{"compound": "In3NP2", "space_group": "P3m1", "method": "PBE", "remark": "without LO-TO splitting", "top optical phonon [cm⁻¹]": 472}
{"compound": "CoMoSi4", "space_group": "R-3m, No. 166", "method": "MACE-MPA-0 (machine-learned potential)", "remark": "without LO-TO splitting", "top optical phonon [cm⁻¹]": 388}
{"compound": "Si3Ge2Sn", "space_group": "P3m1", "system": "+1.2% biaxial strain in the (0001) plane", "method": "LDA", "remark": "without LO-TO splitting", "top optical phonon [cm⁻¹]": 443}
{"compound": "ScGa2AlN4", "space_group": "P-42m", "method": "PET-OMat-S (machine-learned potential)", "remark": "without LO-TO splitting", "top optical phonon [cm⁻¹]": 676}